Simulation summary

We ran HSE06+D3 on trigonal GaTeI in P3m1 and found that its volume is 33.4 Å³/atom.
When 2H-AuAlO2 in P63/mmc is calculated with r²SCAN+rVV10, the volume is 11.0 Å³/atom.